At the HSE06 on r2SCAN geometries level, an O atom (bonded to 2 In and 1 Ga at 1.84 to 2.12 Å) in am-InGaZnO4 (pristine structure from quench run 6) (remark: such values missed their lab check; a learned potential made the glass) shows a ¹⁷O quadrupolar coupling constant C_Q of 4.53 MHz.